Simulation summary

Calculations on a selenium substitutional on tellurium (Se(Te)) in a sheet of germanium(II) telluride (dopant: Se, 25%) with HISS+SOC (remark: doubtful: differences from other cells or methods may come from unequal k-meshes, smearings or other settings) yield an EA of 3.47 eV.
With LDA, we obtain for TiTa2Ru6Al3 (space group No. 164) (remark: doubtful: it includes the strain energy of another functional's geometry) a ΔHf of -0.72 eV per atom.
With r2SCAN+rVV10+SOC, we obtain for a neutral sulfur-on-germanium antisite (S(Ge)) in PtGeS2Se (space group No. 12) (30 atoms/cell) a computed largest energy gap near the Fermi level of 0.575 eV and a computed energy gap between occupied and unoccupied states of 0.575 eV.
With HSE06, we obtain for the (11-20) CaBi2O6 surface (space group No. 162) (film thickness 11.1 Å) an ionization potential (IP) of 8.30 eV.
With DD-RSH-CAM, we obtain for Na2ZnSn2S6 (space group No. 43) a computed largest energy gap near the Fermi level of 3.723 eV and a computed energy gap between occupied and unoccupied states of 3.723 eV. In experiments on it, the band gap is 2.71 eV (orthorhombic).
Calculations on a nitrogen substitutional on oxygen (N(O)) (site 1 of 3) in strontium gallate (space group No. 40) (site fraction 1/24) with SevenNet-l3i5 (machine-learned potential) yield a substitution energy E_sub of 4.79 eV.
With PBEsol, we obtain for the (11-20) surface of CrRh3 (space group P-6m2) (5.3 Å film) a surface energy of 3.06 J m-2.
With HISS+SOC, we obtain for the (11-20) NaZr2AsTe2 surface (space group No. 166) (film thickness 4.0 Å) a computed minimum direct band gap of 0.346 eV.
With GFN1-xTB (tight binding), we obtain for Ga3BP4 (space group No. 25) an arithmetic mean of the Voigt and Reuss shear moduli of 42.91 GPa, a modulus of elasticity (Hill average) of 109.3 GPa, a Poisson's ratio from the Hill-averaged bulk and shear moduli of 0.274, a Vickers hardness HV from an empirical formula of 6.479 GPa, a longitudinal acoustic velocity (polycrystalline average) of 6.172 km s⁻¹ and a shear sound speed (polycrystalline) of 3.444 km s⁻¹.
With v2-sregTM, we obtain for the (010) MgZr3Pt2PdIn2 surface (space group No. 38) (film thickness 19.6 Å) an electron work function of 4.14 eV.
With SOGGA, we obtain for a cadmium substitutional on tantalum (Cd(Ta)) in nickel tantalate (space group No. 136) (site fraction 1/8) a M_tot per cell of 5.002 μ_B and a largest local spin magnetic moment μ_spin of 1.331 μ_B.
Calculations on the (010) Ba5Bi2O2 surface (space group No. 12) (film thickness 8.3 Å) with PBEsol+D3 (remark: doubtful: it includes the strain energy of another functional's geometry) yield a surface energy of 0.69 J m-2.